Calculated properties

monoclinic HfO2 (space group P21/c), P on O's site, on the O site with 3 Hf neighbours at a mean 2.08 Å, net spin 1 μB at charge +2 and 0 μB at charge +1, in a metastable form at charge +1 by HISS (remark: it has rearranged away from the named sites; one charge is never the lowest (negative U); such values missed their lab check) => emission linewidth at 0 K for electron capture by the +2 charge state 0.52 eV